DFT results

According to harmonic transition-state theory on r²SCAN+rVV10//rev-vdW-DF2, Mo(NH)(PF3)* dissociation to Mo(NH)* + PF3* on β-Mo2N(001) (Mo/N termination) (remark: the same calculation in rev-vdW-DF2 missed its lab check on barriers; the program warned about an electronic state; an earlier saddle may be higher; no saddle was found on the path; further bonds break past the saddle) has a log10 of the reverse reaction rate per site in s⁻¹ at unit coverages and 300 °C of 11.9. At the harmonic transition-state theory on rev-vdW-DF2 level, AlHI(ads) → AlH(ads) + I(ads) on the Mo(110) surface (remark: this method missed its lab check on barriers) shows a log10 of the reverse reaction rate per site in s⁻¹ at unit coverages and 300 °C of 9.1. At the harmonic transition-state theory on optB88-vdW//rev-vdW-DF2 level, the reaction SiBrI* → SiI* + Br* on Si/Ti-terminated C54-TiSi2(131) (axes a < b < c) (remark: the same calculation in rev-vdW-DF2 missed its lab check on barriers; the surface itself rearranges; a lower minimum than the products' lies just after the saddle; the barrier may be far too high, as the path may not begin at the reactant's lowest pose; the saddle is mainly another motion than the bond's breaking) shows a log10 of the reverse reaction rate per site in s⁻¹ at unit coverages and 300 °C of 5.6. At the harmonic transition-state theory on RPBE//rev-vdW-DF2 level, SiH3Cl(ads) → SiH3(ads) + Cl(ads) on the Cu(111) surface shows a log10 of the reverse reaction rate per site in s⁻¹ at unit coverages and 300 °C of 4.5 and a log10 of the reactive sticking probability at 300 °C of -11.5. According to harmonic transition-state theory on r²SCAN+rVV10//rev-vdW-DF2, Al(CH3)2* + RhF6* → Al(CH3)2F* + RhF5* on Rh(111) (remark: the same calculation in rev-vdW-DF2 missed its lab check on barriers; the saddle is only one stage's, and another may be higher; DFT didn't follow the whole path; the slab's lower magnetic state isn't used) has a log10 of the reverse reaction rate per site in s⁻¹ at unit coverages and 300 °C of -13.0. According to harmonic transition-state theory on r²SCAN+rVV10//rev-vdW-DF2, the reaction C2* → 2 C* on Si-terminated TaSi2(10-12) (remark: the same calculation in rev-vdW-DF2 missed its lab check on barriers; the surface itself rearranges; the saddle has no imaginary mode on a rigid slab) has a log10 of the reverse reaction rate per site in s⁻¹ at unit coverages and 300 °C of 5.8. According to harmonic transition-state theory on RPBE//rev-vdW-DF2, the reaction NH3* + I* → NH2* + HI* on Si-terminated TiSi(210) (axes b < c < a) has a log10 of the reverse reaction rate per site in s⁻¹ at unit coverages and 300 °C of 11.5. At the harmonic transition-state theory on optB88-vdW//rev-vdW-DF2 level, the SiHF3* ⟶ SiHF2* + F* dissociation on the mixed Ru/Si-terminated (110) facet of RuSi (CsCl type) (remark: the same calculation in rev-vdW-DF2 missed its lab check on barriers; the barrier may be too low, as DFT didn't follow the whole path; it probably has a faster way to split; DFT didn't follow the whole path) shows a log10 of the reverse reaction rate per site in s⁻¹ at unit coverages and 300 °C of -0.2 and a log10 of the reactive sticking probability at 300 °C of -10.0. At the harmonic transition-state theory on RPBE//rev-vdW-DF2 level, dissociation of adsorbed CH3CHCHC into CH3CCHC* and H* on Al-terminated θ-CuAl2(001) (remark: the surface itself rearranges) shows a log10 of the reverse reaction rate per site in s⁻¹ at unit coverages and 300 °C of 4.5. At the harmonic transition-state theory on optB88-vdW//rev-vdW-DF2 level, the reaction Ni(CH3C(O)CHC(CH2)O)(acac)* → Ni(acac)* + CH3C(O)CHC(CH2)O* on Ni/Si-terminated NiSi(111) (acac: acetylacetonate) (remark: the same calculation in rev-vdW-DF2 missed its lab check on barriers; the surface itself rearranges; close to its periodic image, so may depend on the cell's size; the barrier may be too low, as DFT didn't follow the whole path) shows a log10 of the reverse reaction rate per site in s⁻¹ at unit coverages and 300 °C of 0.0. According to harmonic transition-state theory on r²SCAN+rVV10//rev-vdW-DF2, the reaction IrCp(CO)2* + O* → IrCp(CO)* + CO2* on Ir(111) (remark: the same calculation in rev-vdW-DF2 missed its lab check on barriers; a lower minimum than the products' lies just after the saddle; only an estimate, as no saddle converged) has a log10 of the reverse reaction rate per site in s⁻¹ at unit coverages and 300 °C of 8.1. According to harmonic transition-state theory on optB88-vdW//rev-vdW-DF2, CHCHC* → CHCC* + H* on the Sc/Si-terminated ScSi(010) surface (lattice constants c < a < b) (remark: the same calculation in rev-vdW-DF2 missed its lab check on barriers; the program warned about an electronic state) has a log10 of the reverse reaction rate per site in s⁻¹ at unit coverages and 300 °C of 1.8.